First-principles data

r²SCAN predicts that TiZrMg (P4/nmm, No. 129) has an average Bader volume of Mg of 16.4 Å³, an average Bader volume of Zr of 29.1 Å³ and an average Bader volume of Ti of 16.9 Å³.
r²SCAN predicts that PtMnSb (F4̄3m, No. 216) has an average Bader volume of Mn of 12.9 Å³, an average Bader volume of Pt of 23.9 Å³ and an average Bader volume of Sb of 23.1 Å³.
r²SCAN predicts that YRb₂CsF₆ (C2/m, No. 12) has an average Bader volume of Cs of 36.8 Å³, an average Bader volume of Rb of 28.4 Å³, an average Bader volume of Y of 12.3 Å³ and an average Bader volume of F of 19.0 Å³.
r2SCAN+U predicts that zircon-type USiO₄ has an average Bader volume of U of 15.8 Å³, an average Bader volume of Si of 2.8 Å³ and an average Bader volume of O of 14.5 Å³.
r2SCAN+U+rVV10 gives CrAl₂Cl₈ (Pca2₁, No. 29) an average Bader volume of Al of 4.6 Å³, an average Bader volume of Cr of 11.8 Å³ and an average Bader volume of Cl of 32.3 Å³.
r²SCAN predicts that CsCl-type RhHf has an average Bader volume of Hf of 13.3 Å³ and an average Bader volume of Rh of 21.2 Å³.
r²SCAN predicts that Ta5B2As (I4/mcm) has an average Bader volume of Ta of 14.4 Å³, an average Bader volume of B of 11.0 Å³ and an average Bader volume of As of 18.3 Å³.
r²SCAN predicts that In₂Cu (Fm3̄m, No. 225) has an average Bader volume of Cu of 16.7 Å³ and an average Bader volume of In of 22.8 Å³.
r²SCAN predicts that OsRb₄O₄ (I4/m, No. 87) has an average Bader volume of Rb of 25.3 Å³, an average Bader volume of Os of 21.8 Å³ and an average Bader volume of O of 16.0 Å³.
r²SCAN predicts that PtMgCa₄ (F4̄3m, No. 216) has an average Bader volume of Ca of 19.6 Å³, an average Bader volume of Mg of 53.4 Å³ and an average Bader volume of Pt of 54.4 Å³.
r²SCAN gives ZnPd₄Sc₅ (P4/mmm, No. 123) an average Bader volume of Sc of 11.1 Å³, an average Bader volume of Pd of 25.1 Å³ and an average Bader volume of Zn of 23.4 Å³.
r²SCAN gives Sn₇Ag₅Ba (Imm2, No. 44) an average Bader volume of Ba of 27.1 Å³, an average Bader volume of Ag of 20.8 Å³ and an average Bader volume of Sn of 26.4 Å³.
r2SCAN+rVV10 gives C₄H₄BrCsN₂O₃ (P2₁/c, No. 14) an average Bader volume of Cs of 36.7 Å³, an average Bader volume of C of 5.8 Å³, an average Bader volume of O of 18.5 Å³, an average Bader volume of N of 14.0 Å³, an average Bader volume of H of 4.1 Å³ and an average Bader volume of Br of 41.4 Å³.
r²SCAN predicts that InAg₄Ca (F4̄3m, No. 216) has an average Bader volume of Ca of 14.1 Å³, an average Bader volume of Ag of 20.6 Å³ and an average Bader volume of In of 26.0 Å³.
r²SCAN gives NiIr5Ga6 (P2/m) an average Bader volume of Ni of 11.9 Å³, an average Bader volume of Ir of 18.1 Å³ and an average Bader volume of Ga of 10.2 Å³.
r2SCAN+U+rVV10 predicts that SnCrMgCl₆ (Cc, No. 9) has an average Bader volume of Mg of 5.5 Å³, an average Bader volume of Cr of 11.5 Å³, an average Bader volume of Sn of 22.9 Å³ and an average Bader volume of Cl of 30.1 Å³.